First-principles data

- SiO2 on the polar faces of 4H-SiC (model 3), C atom (bonded to 1 O at 1.48 Å and 3 Si at 1.89 to 1.91 Å; 0.8 Å into the 4H-SiC from the interface at the C face (000-1) of 4H-SiC) in a stack: HSE06 (remark: one small model of the interface) ground-state intrinsic atomic orbital (IAO) charge on the carbon atom -0.56 e